DFT results

Formula  Space group  Functional  Result
Ag5Al3  Amm2, #38  r2SCAN  ratio of the second-largest to the largest principal plasma energy 0.94; planar-surface αs 28 %; visible light transmission (VLT) at 10 nm film thickness 19 %; localised surface plasmon Q factor (−ε1/ε2) for 633 nm light 0.11; R(633 nm) 56 %; polarization-dependent reflectance difference (633 nm) 9 points
θ-Ni2Si  -  r2SCAN  ratio of the second-largest to the largest principal plasma energy 1; planar-surface αs 43 %; visible light transmission (VLT) at 10 nm film thickness 35.6 %; localised surface plasmon Q factor (−ε1/ε2) for 555 nm light 0.13; R(555 nm) 48 %; polarization-dependent reflectance difference (555 nm) 1 points
Ta2Si  Pnma, #62  r2SCAN+rVV10  ratio of the second-largest to the largest principal plasma energy 0.96; planar-surface αs 43 %; visible light transmission (VLT) at 10 nm film thickness 20 %; localised surface plasmon Q factor (−ε1/ε2) for 1550 nm light 0.00; R(1550 nm) 64 %; polarization-dependent reflectance difference (1550 nm) 10 points
Sr2PtSi3  P6/mmm, #191  r2SCAN  ratio of the second-largest to the largest principal plasma energy 1; planar-surface αs 56 %; visible light transmission (VLT) at 10 nm film thickness 42 %; localised surface plasmon Q factor (−ε1/ε2) for 300 nm light 0.22; R(300 nm) 46 %; polarization-dependent reflectance difference (300 nm) 25 points
Th4AlGe  I422  r2SCAN+rVV10  ratio of the second-largest to the largest principal plasma energy 0.74; planar-surface αs 30 %; visible light transmission (VLT) at 10 nm film thickness 15 %; localised surface plasmon Q factor (−ε1/ε2) for 633 nm light 0.46; R(633 nm) 68 %; polarization-dependent reflectance difference (633 nm) 8 points
Ca6Al2O  C2/m, #12  r2SCAN  ratio of the second-largest to the largest principal plasma energy 0.42; planar-surface αs 50 %; visible light transmission (VLT) at 10 nm film thickness 32 %; localised surface plasmon Q factor (−ε1/ε2) for 633 nm light 0.19; R(633 nm) 57 %; polarization-dependent reflectance difference (633 nm) 4 points
Zr2Cu  I4/mmm, #139  r2SCAN  ratio of the second-largest to the largest principal plasma energy 1; planar-surface αs 39 %; visible light transmission (VLT) at 10 nm film thickness 18 %; localised surface plasmon Q factor (−ε1/ε2) for 350 nm light 0.13; R(350 nm) 45 %; polarization-dependent reflectance difference (350 nm) 7 points
Pd7Zn  Fm-3m, #225  r2SCAN  ratio of the second-largest to the largest principal plasma energy 1; planar-surface αs 26 %; visible light transmission (VLT) at 10 nm film thickness 27 %; localised surface plasmon Q factor (−ε1/ε2) for 532 nm light 0.73; R(532 nm) 65 %; polarization-dependent reflectance difference (532 nm) 0 points
LiSn4Te7  P-3m1  r2SCAN+rVV10  ratio of the second-largest to the largest principal plasma energy 1; planar-surface αs 56 %; visible light transmission (VLT) at 10 nm film thickness 38 %; localised surface plasmon Q factor (−ε1/ε2) for 633 nm light 0.00; R(633 nm) 37 %; polarization-dependent reflectance difference (633 nm) 2 points
Pt3Si4  C2/m, #12  r2SCAN  ratio of the second-largest to the largest principal plasma energy 0.98; planar-surface αs 39 %; visible light transmission (VLT) at 10 nm film thickness 38 %; localised surface plasmon Q factor (−ε1/ε2) for 633 nm light 0.27; R(633 nm) 52 %; polarization-dependent reflectance difference (633 nm) 12 points
fcc Ni  -  r2SCAN  ratio of the second-largest to the largest principal plasma energy 1; planar-surface αs 26 %; visible light transmission (VLT) at 10 nm film thickness 16.6 %; localised surface plasmon Q factor (−ε1/ε2) for 555 nm light 0.52; R(555 nm) 68 %; polarization-dependent reflectance difference (555 nm) 0 points
Ta5Ge3B  P63/mcm  r2SCAN  ratio of the second-largest to the largest principal plasma energy 0.79; planar-surface αs 41 %; visible light transmission (VLT) at 10 nm film thickness 22 %; localised surface plasmon Q factor (−ε1/ε2) for 633 nm light 0.00; R(633 nm) 55 %; polarization-dependent reflectance difference (633 nm) 9 points